We ran PET-OMat-S (machine-learned potential) on Co₅MoCr₂ (#65) and found that its Debye characteristic temperature from elastic data is 518.2 K.
We ran PBEsol on Ru₆Ta₅Zr (#10) and found that its Debye characteristic temperature from elastic data is 326.9 K.
We ran PBEsol on Ag2SiTe3 (P21/c) and found that its Debye characteristic temperature from elastic data is 159.4 K.
We ran r2SCAN on MgTe (#36) and found that its Debye characteristic temperature from elastic data is 196.0 K.
We ran PBEsol on Ga₂Zn₇Sc₃ (#12) and found that its Debye characteristic temperature from elastic data is 370.1 K.
We ran r2SCAN on CoNbTi₂ (#65) and found that its Debye characteristic temperature from elastic data is 359.9 K.
We ran PBEsol on Ga₂Mg₃Ba (#12) and found that its Debye characteristic temperature from elastic data is 275.9 K.
When InIr₂W (#123) is calculated with PBEsol, the Debye characteristic temperature from elastic data is 337.4 K.
We ran PBEsol on Zr₆C₃N₂ (#12) and found that its Debye characteristic temperature from elastic data is 641.4 K.
When Au₂Pt₃Cr₃ (#65) is calculated with PET-OMat-S (machine-learned potential) (remark: not the ground state), the Debye characteristic temperature from elastic data is 250.8 K.
When Hf₃Se (#63) is calculated with PBEsol, the Debye characteristic temperature from elastic data is 248.4 K.
When GaY₃O (#63) is calculated with PBEsol, the Debye characteristic temperature from elastic data is 362.0 K.
We ran PBEsol on AlGaSrS₄ (#125) and found that its Debye characteristic temperature from elastic data is 315.5 K.
When AlNi₂Mg (#123) is calculated with PBEsol, the Debye characteristic temperature from elastic data is 445.0 K.
When ordered Cs₁.₅Rb₀.₅PdH₂ (#38) is calculated with r2SCAN, the Debye characteristic temperature from elastic data is 125.4 K.
We ran PET-MAD-S 1.6 (machine-learned potential) on Cu3AuInSb (R3m) and found that its Debye characteristic temperature from elastic data is 162.8 K.
We ran BEEF-vdW on Cd2Pb2PAs3 (C2) and found that its Debye characteristic temperature from elastic data is 181.4 K.
We ran SevenNet-l3i5 (machine-learned potential) on InCdZn₂Zr₈C₄ (#44) and found that its Debye characteristic temperature from elastic data is 353.3 K.
We ran PET-OMat-S (machine-learned potential) on Zr3TiCo2Ge2 (Pm) and found that its Debye characteristic temperature from elastic data is 376.3 K.
We ran r2SCAN on Cs2MgBr2Cl2 (I4/mmm) and found that its Debye characteristic temperature from elastic data is 154.1 K.
When ordered Mg₀.₂₅Cd₀.₂₅Hg₀.₅Te₀.₈₇₅Se₀.₁₂₅ (#107) is calculated with PET-OMat-S (machine-learned potential), the Debye characteristic temperature from elastic data is 164.3 K.
We ran r2SCAN on ordered PtSe₀.₇₅S₀.₂₅ (#221) and found that its Debye characteristic temperature from elastic data is 229.5 K.
We ran PBEsol on AgKF₅ (#12) and found that its Debye characteristic temperature from elastic data is 241.0 K.
When ZnNa₂PH (#11) is calculated with PBEsol, the Debye characteristic temperature from elastic data is 362.0 K.
We ran EAM (force field) on Pd₃NiCo₁₂ (#187) and found that its Debye characteristic temperature from elastic data is 360.0 K.
When NaAgGa2Se4 (I-4) is calculated with LDA, the Debye characteristic temperature from elastic data is 170.2 K.
When SnSi8C (Cm) is calculated with PBEsol, the Debye characteristic temperature from elastic data is 527.0 K.
We ran PBEsol on HfTi4C2N3 (C2/m) and found that its Debye characteristic temperature from elastic data is 800.9 K.
We ran MACE-MPA-0 (machine-learned potential) on ZnSnSrSb₂ (#36) and found that its Debye characteristic temperature from elastic data is 184.8 K.
We ran PBEsol on Mo₆Nb₅Ti (#71) and found that its Debye characteristic temperature from elastic data is 362.4 K.
We ran PBEsol on Cs4RuO4 (C2/m) and found that its Debye characteristic temperature from elastic data is 171.9 K.
When CaBaSrNSb (#47) is calculated with vdW-DF2, the Debye characteristic temperature from elastic data is 285.6 K.